Formula & Symmetry & System & Theory & Remark & Result & measured \\
\hline
Ba$_2$CoB$_2$O$_6$ & R$\bar{3}$m & +2.4% biaxial strain parallel to (0001) & optB88-vdW & doubtful: the average over energy may be far from the value at the Fermi level itself, and can even change the other way & density of states within about 0.4 eV of the Fermi level 0.333 states/eV per atom & - \\
Li$_3$MgPt$_4$Zn$_4$ & Cm & - & DFT-PBEsol & - & density of states within about 0.4 eV of the Fermi level 0.244 states/eV per atom; shear modulus (Hill average) 45.29 GPa; Young's modulus (Hill average) 120.6 GPa; Poisson's ratio (Hill average) 0.331; longitudinal speed of sound in a polycrystal 4.049 km/s; transverse speed of sound in a polycrystal 2.034 km/s & - \\
ScNiO$_3$ & Pnma & AFM, alternating (001) planes & DFT-PBEsol & - & density of states within about 0.4 eV of the Fermi level 0.409 states/eV per atom; largest spin moment on one atom 0.252 μB; energy relative to the ferromagnetic start 24.95 meV per Ni atom & - \\
Hf4Ag3PdCu4 & Fmm2 & - & DFT-PBEsol & - & density of states within about 0.4 eV of the Fermi level 0.449 states/eV per atom & - \\
Mn$_3$Co$_4$Ga & Cmmm & - & DFT (r2SCAN) & - & density of states within about 0.4 eV of the Fermi level 0.813 states/eV per atom; spin polarisation near the Fermi level 24.80 %; largest spin moment on one atom 3.110 μB; energy relative to the P4/mmm order 9.724 meV/atom & - \\
Pt$_2$Zn$_4$GaSi & P$\bar{6}$ & - & DFT-PBEsol & - & density of states within about 0.4 eV of the Fermi level 0.162 states/eV per atom; energy relative to the P-6m2 order -16.95 meV/atom & - \\
Nb4Se3S5 & P3m1 & - & DFT (r2SCAN) & - & density of states within about 0.4 eV of the Fermi level 0.530 states/eV per atom & - \\
C$_8$H$_7$Cl$_4$N$_2$O$_2$ & P2$_1$/m & - & rVV10 & - & density of states within about 0.4 eV of the Fermi level 0.062 states/eV per atom & - \\
Ir2NiCuAl2 & P4mm & -1.2% uniaxial strain along [110] & DFT (r2SCAN) & - & density of states within about 0.4 eV of the Fermi level 0.493 states/eV per atom; energy relative to the unstrained cell 1.818 meV/atom; uniaxial stress, positive in tension -3.678 GPa & - \\
In$_5$AlN$_4$Sb$_2$ & P3m1 & - & OFR2 & - & density of states within about 0.4 eV of the Fermi level 0.252 states/eV per atom & - \\
Sn$_2$Si$_6$C$_7$Ge & R3m & - & TASK & - & density of states within about 0.4 eV of the Fermi level 0.079 states/eV per atom & - \\
MnAu & Pm$\bar{3}$m & - & hybrid DFT (HSE06) & doubtful: the cell's symmetry or starting geometry may have kept it from a lower structure & density of states within about 0.4 eV of the Fermi level 0.305 states/eV per atom; largest spin moment on one atom 4.432 μB & MnAu (phase not stated): ordered moment 4.6 μB (for Mn, neutron diffraction) \\
Zr4In2AlGa & Cmmm & - & r2SCAN+D3(BJ) & - & density of states within about 0.4 eV of the Fermi level 0.595 states/eV per atom & - \\
PtNiGe$_2$ & Pm & +2.4% biaxial strain parallel to (100) & LAK & - & density of states within about 0.4 eV of the Fermi level 0.283 states/eV per atom & - \\
GeSn$_3$S$_6$Te$_2$ & P3m1 & shear strain of +3.38% between the [11$\bar{2}$0] and [1$\bar{1}$00] directions & rev-vdW-DF2 & doubtful: the average over energy may be far from the value at the Fermi level itself, and can even change the other way & density of states within about 0.4 eV of the Fermi level 0.350 states/eV per atom & - \\
NaAgF$_3$ & Pm$\bar{3}$m & - & WC & - & density of states within about 0.4 eV of the Fermi level 0.256 states/eV per atom & - \\